Calculated properties

r2SCAN predicts that iridium dioxide (IrO2) (P4_2/mnm, No. 136) (applied [100]–[001] shear of +1.12%) has an electronic density of states near the Fermi level (within about 0.2 eV) of 0.479 states/eV per atom, an elastic strain energy of 0.483 meV per atom and a shear stress σs of 1.303 GPa.

HSE06+D3(BJ) predicts that CuEu2Zn (R3m, No. 160) has an electronic density of states near the Fermi level (within about 0.2 eV) of 0.640 states/eV per atom, a spin polarization near the Fermi level of 32.41 % and a maximum spin magnetic moment on a single atom of 7.084 μB.

MS-B86bl gives B3CV6 (Amm2, No. 38) (using the Mo6B3C cell parameters) an electronic density of states near the Fermi level (within about 0.2 eV) of 0.366 states/eV per atom.

r²SCAN-L predicts that AuLaPd4 (Cmmm, No. 65) (using the LaPd4Cu cell parameters) has an electronic density of states near the Fermi level (within about 0.2 eV) of 0.503 states/eV per atom.

r²SCAN+SOC predicts that BN3Zr4 (Pm-3m, No. 221) has an electronic density of states near the Fermi level (within about 0.2 eV) of 0.300 states/eV per atom.

HSE06 gives Rh4RuTi5 (P4/mmm, No. 123) an electronic density of states near the Fermi level (within about 0.2 eV) of 0.762 states/eV per atom.

HSE06 predicts that HfMgZn6 (P4/mmm, No. 123) has an electronic density of states near the Fermi level (within about 0.2 eV) of 0.402 states/eV per atom.

rVV10 predicts that Bi2Te3 (C2/m) has an electronic density of states near the Fermi level (within about 0.2 eV) of 0.075 states/eV per atom and a ΔE (vs. R-3m phase) of 70.50 meV per atom.

r²SCAN+D3(BJ)-ATM gives V2AlC MAX phase (P63/mmc) an electronic density of states near the Fermi level (within about 0.2 eV) of 0.535 states/eV per atom.

r2SCAN gives MoSb4V (Cm, No. 8) an electronic density of states near the Fermi level (within about 0.2 eV) of 0.475 states/eV per atom.

r2SCAN predicts that wolfram (W) (Pm-3n, No. 223) (remark: doubtful) has an electronic density of states near the Fermi level (within about 0.2 eV) of 0.330 states/eV per atom.

LDA (VWN) predicts that L12 Rh3Zr (ε_biax = +3.6% in the (111) plane) has an electronic density of states near the Fermi level (within about 0.2 eV) of 1.009 states/eV per atom and an avg. Fermi velocity vF of 3.926 10⁵ m/s.

PBEsol gives B2In2P3Sb (R3m, No. 160) an electronic density of states near the Fermi level (within about 0.2 eV) of 0.037 states/eV per atom, a Hill-averaged shear modulus GH of 43.05 GPa, a Hill Young's modulus EH of 110.1 GPa, a C11 of 131.9 GPa, a C12 of 50.65 GPa and a C13 of 45.50 GPa.

mBEEF predicts that TaPt (Pmma) has an electronic density of states near the Fermi level (within about 0.2 eV) of 0.745 states/eV per atom and an avg. Fermi velocity vF of 4.154 10⁵ m/s.

r2SCAN gives AuCu2S4Sb (I-42m, No. 121) (-1% [001] uniaxial strain) an electronic density of states near the Fermi level (within about 0.2 eV) of 0.083 states/eV per atom, an elastic strain energy of 0.249 meV per atom and a σ_uniaxial (tensile > 0) of -0.413 GPa.

HSE06 gives Ge2NbSc2Ta (P-4m2, No. 115) an electronic density of states near the Fermi level (within about 0.2 eV) of 0.788 states/eV per atom.

r2SCAN gives CaY3 (P4/mmm, No. 123) an electronic density of states near the Fermi level (within about 0.2 eV) of 1.607 states/eV per atom, an avg. Fermi velocity vF of 1.992 10⁵ m/s, a direction-averaged Drude plasma frequency of 2.635 eV, an in-plane Drude plasma frequency of 2.723 eV, an unscreened plasma frequency along c of 2.449 eV and a direction-averaged ρλ of 18.64 10⁻¹⁶ Ω m².

LDA predicts that Al4GaRhSc (P4/mmm, No. 123) has an electronic density of states near the Fermi level (within about 0.2 eV) of 0.276 states/eV per atom.

PBEsol gives AgGaNi2 (P4/mmm, No. 123) an electronic density of states near the Fermi level (within about 0.2 eV) of 0.334 states/eV per atom.

r2SCAN gives NbHfB2 (Amm2) (on the lattice of NbWB2) an electronic density of states near the Fermi level (within about 0.2 eV) of 0.320 states/eV per atom, an avg. Fermi velocity vF of 5.500 10⁵ m/s, a direction-averaged Drude plasma frequency of 5.250 eV and a direction-averaged ρλ of 11.30 10⁻¹⁶ Ω m².

HSE12s+SOC predicts that Ge2PbSnTe6 (P312, No. 149) (ε_biax = +1% in the (0001) plane) has an electronic density of states near the Fermi level (within about 0.2 eV) of 0.219 states/eV per atom.

PBEsol predicts that Mg2YPd2 (I4/mmm) (on the lattice of Mg2YNi2) has an electronic density of states near the Fermi level (within about 0.2 eV) of 0.472 states/eV per atom.

AM05 predicts that NbTiVW (F-43m, No. 216) has an electronic density of states near the Fermi level (within about 0.2 eV) of 1.634 states/eV per atom and an avg. Fermi velocity vF of 3.909 10⁵ m/s.

r2SCAN predicts that trinickel carbide (Ni3C) (R-3c, No. 167) (ε_biax = +1.2% in the (0001) plane) has an electronic density of states near the Fermi level (within about 0.2 eV) of 0.617 states/eV per atom, an elastic strain energy of 2.413 meV per atom and a mean in-plane stress σ∥ (positive = tensile) of 3.363 GPa.

TM predicts that SSe5Ti2Zr (Cm, No. 8) has an electronic density of states near the Fermi level (within about 0.2 eV) of 0.151 states/eV per atom.

HISS predicts that Ti3HfC2N2 (Cmmm) has an electronic density of states near the Fermi level (within about 0.2 eV) of 0.253 states/eV per atom.

r2SCAN predicts that Li5Ga4 (P-3m1) has an electronic density of states near the Fermi level (within about 0.2 eV) of 0.127 states/eV per atom.

optB88-vdW gives Ba3MgO (Pm-3m, No. 221) (ε_biax = -2% in the (001) plane) an electronic density of states near the Fermi level (within about 0.2 eV) of 0.944 states/eV per atom, an elastic strain energy of 2.687 meV per atom and a mean in-plane stress σ∥ (positive = tensile) of -0.673 GPa.

HSE06 gives PdAgN2 (R-3m) an electronic density of states near the Fermi level (within about 0.2 eV) of 0.705 states/eV per atom, an avg. Fermi velocity vF of 2.936 10⁵ m/s, a C11 of 136.3 GPa, a C12 of 212.7 GPa, a C13 of 124.2 GPa and a C33 of 350.2 GPa.

LDA predicts that Si5C (Imm2) (at 3 GPa) has an electronic density of states near the Fermi level (within about 0.2 eV) of 0.088 states/eV per atom.

r2SCAN gives LaNi4Cu (F-43m) an electronic density of states near the Fermi level (within about 0.2 eV) of 1.037 states/eV per atom.

PBEsol gives GeSi3Y4 (Cm, No. 8) an electronic density of states near the Fermi level (within about 0.2 eV) of 0.511 states/eV per atom.